Computed values

Formula; Symmetry; System; Method; Remark; Result
NbWAl6; C2/m, No. 12; neutral C_i, 24-atom cell, chemical potentials of the pure elements; DFT-PBEsol; -; formation energy 1.71 eV
BaSr2Ga2Al3; P6_3/mmc, No. 194; Tl_Ga, 1 out of 8; optB88-vdW; -; average DOS within approximately ±0.4 eV of the Fermi level 0.443 states/eV per atom
Ta4Mo3; I4/mmm, No. 139; neutral V_Mo (site 2 of 2), in the molybdenum-rich limit, using a cell of 35 atoms; DFT-r2SCAN; -; formation energy 3.28 eV
CuAs7PS7Br; P2_1/c, No. 14; Cl_Br, 1 out of 4; r²SCAN+D4; -; "calculated largest eigenvalue gap in the neighborhood of the Fermi level 2.068 eV; calculated HOMO-LUMO energy gap ΔEHL 2.068 eV"
Sr8Pd5Au; I-4, No. 82; Ag_Pd (site 1 of 2), Ag doping level: 20%; DFT-r2SCAN; -; average DOS within approximately ±0.4 eV of the Fermi level 0.481 states/eV per atom
In4P3As; Pmm2, No. 25; S_As, 1 out of 4; vdW-DF-cx; -; calculated HOMO-LUMO energy gap ΔEHL 0.000 eV
GeCu2O4; C2/c; F substituting for O, 1 in 16; DFT-r2SCAN; doubtful; "net μ_spin per cell 0.025 μ_B; maximum atom-resolved spin moment 0.664 μ_B"
CdInAlSe4; I-4; Cl substituting for Se, 1 in 20; PET-OMat-S (machine-learned potential); -; ΔE_sub -0.40 eV
CsLiCdO2; P-1; (010) surface, 11.2 Å film; DFT-r2SCAN; -; valence band maximum below the vacuum level 3.75 eV
(10-10)-oriented Ca3PdIn3Ge2 surface; P-62m, No. 189; 12.6 Å slab; PET-OMat-S (machine-learned potential); -; surface formation energy 0.76 J m⁻²
(101)-oriented Co3PdNi2 surface; P4/mmm, No. 123; 7.3 Å slab; DFT-r2SCAN; doubtful: it includes the strain energy of another functional's geometry; surface formation energy 2.21 J m⁻²
MgV2O5; Cmcm, No. 63; -; PBEsol+U; -; maximum atom-resolved spin moment 0.720 μ_B
AuInSb; P3m1, No. 156; neutral V_Au, 27-atom supercell; r²SCAN+SOC; -; average DOS within approximately ±0.4 eV of the Fermi level 0.488 states/eV per atom
CaNi4Si6; I-42m; (001) surface, 4.2 Å film; PBEsol+DMFT; -; calculated bandgap energy 0.00 eV
La2CoNiO5; P-1, No. 2; -; DFT-HSE06; -; magnetic moment 0.33 μB/atom
(110)-oriented Mn4Fe2PtNi3 surface; P4mm, No. 99; 8.1 Å slab; DFT-PBEsol; doubtful; maximum atom-resolved spin moment 3.708 μ_B
In3Ga2N5; R3m; neutral In vacancy (site 1 of 3), 30-atom cell; DFT-HSE06; -; "calculated HOMO-LUMO energy gap ΔEHL 0.643 eV; net μ_spin per cell 3 μ_B; maximum atom-resolved spin moment 0.614 μ_B"
Sc4TiIn5; P4/mmm; (110) surface, 8.8 Å film; DFT-r2SCAN; doubtful: two programs disagree under PBEsol; magnetic moment 0.00 μB/atom
(11-20)-oriented Co3Zn surface; R-3m, No. 166; 5.0 Å slab; HISS; doubtful: the run may have ended in a false, metastable or unconverged electronic or spin state; magnetic moment 1.49 μB/atom
(001)-oriented TiV3 surface; Cmcm, No. 63; 8.4 Å slab; DFT-PBEsol; -; average DOS within approximately ±0.2 eV of the Fermi level 1.576 states/eV per atom
CoPt2Pd; R-3m; (11-20) surface, 4.1 Å film; DFT-PBEsol; -; magnetic moment 0.91 μB/atom
Y2NBi; P4/nmm, No. 129; -; MACE-MPA-0 (machine-learned potential); -; atomic volume 23.3 Å³ per atom
Cs2RbFeF6; Fm-3m, No. 225; -; DFT-HSE06; -; magnetic moment 0.50 μB/atom
W2Ir3Zn; P4/mmm; Cd substituting for Zn, 1 in 4; vdW-DF-cx; -; average DOS within approximately ±0.4 eV of the Fermi level 0.497 states/eV per atom